{"formula": "gas-phase ion-pair formation e⁻ + GeMe2(OMe) → GeMe(OMe)⁺ + CH3⁻ + e⁻", "xc": "CCSD(T)//ωB97X-D3(BJ)", "remark": "not checked against measurements", "thermochemical threshold at 0 K [eV]": 9.78}